Calculated properties

reaction Pt(CH3)2(CO)2* → Pt(CH3)(CO)2* + CH3* on Si-terminated PtSi(011) (axes b < a < c) precovered with 5.7 Cl per nm², 1.58 nm² surface supercell by rev-vdW-DF2 => Pt–C distance in the transition state, breaking bond 2.41 Å, abs(ν_imag) at the TS, rigid slab 412 1/cm, q_ads(TS), net Bader charge 0.11 e, zero-point energy contribution to the forward activation barrier -0.03 eV